compound  space group  functional  absorption of a small sphere in water (400 to 700 nm) [μm²/μm³]  absorption of a small sphere in water (700 to 1350 nm) [μm²/μm³]
CaPt2Ga  R-3m, rhombohedral  r²SCAN  21  4.8
LaPt6Ge3Si  P-6m2, hexagonal  r²SCAN  14  5.8
CaHf2Pt2  I4/mmm, tetragonal  r²SCAN  21  7.1
HfPt6Cu5  Cmmm, orthorhombic  r²SCAN  14  4.9
BaCuAl2  Cmcm, orthorhombic  r²SCAN  17  7.9
SrPt5P2  Immm, orthorhombic  r²SCAN  18  7.3
LaYRh4  F-43m  r²SCAN  13  3.1
ScCoNi2Ga4  R-3m, rhombohedral  r²SCAN  18  6.4
Ca4GeSb  P4/mmm, tetragonal  r²SCAN  8.6  2.7
TaNb2Mo  I4/mmm  r²SCAN  12  4.5
YMo2Fe2  I4/mmm, tetragonal  r²SCAN  8.8  4.2
Sr2Zn5Al3  P-4m2, tetragonal  r²SCAN  16  5.4
Mg3PdIn3  P63/mmc, hexagonal  r²SCAN  9.0  2.5
YPtAl5  P4/mmm, tetragonal  r²SCAN  15  5.6
Ca2Pd6P  C2/m, monoclinic  r²SCAN  20  6.7
Pd6Au5Zn  Cmmm, orthorhombic  r²SCAN  21  4.7
MgPdGa2  Cmcm, orthorhombic  r²SCAN  17  3.7
CoPtZnAl  F-43m, cubic  r²SCAN  20  4.4
Ca2InBiSb  P21/m, monoclinic  r2SCAN+rVV10  20  7.0
Pt3Sn2Ge2  C2/m, monoclinic  r²SCAN  14  4.0
CaZnBi2  I4/mmm  r2SCAN+rVV10  8.3  7.7
Hf2Ir3Si  R-3m  r²SCAN  15  4.0
PtAg4Au3  C2/m  r²SCAN  28  3.4
La2Pt4Al3Si  P-4m2, tetragonal  r²SCAN  23  5.7
Ca3Rh8In  R3m, rhombohedral  r²SCAN  15  3.1
CaIr3Ge7  R-3c  r²SCAN  8.6  3.5
La2IrCu  Amm2, orthorhombic  r²SCAN  15  6.6
FeRhPt2  P4/mmm  r²SCAN  9.0  3.0
Rh5IrPt4  P4/mmm  r²SCAN  7.6  1.5
Nb4Ir5Zn  P4/mmm, tetragonal  r²SCAN  9.1  6.4
Ba2CaPd4In3  P-4m2, tetragonal  r²SCAN  30  6.2
Sc3MgRh2  P4/mmm, tetragonal  r²SCAN  22  7.4